Computed values

Formula; Space group; Case; Functional; a-axis lattice thermal conductivity of a single 100 nm grain [W m-1 K-1]; Grain-interior phonon thermal conductivity parallel to b at 100 nm grain size [W m-1 K-1]; c-axis κph within one 100 nm crystallite [W m-1 K-1]
olivine-type Ca2SiSe4; -; T = 300 K; r2SCAN+rVV10; 1.1; 1.6; 2.3
MgNiF6; R-3, No. 148; T = 600 K; r2SCAN+U; 3.7; 3.7; 4.8
In2AlSb3; I-4m2, No. 119; T = 600 K; r2SCAN+rVV10; 2.9; 2.9; 1.6
Cu2ZnGeTe2S2; Fmm2, No. 42; T = 300 K; r²SCAN; 3.5; 3.1; 2.0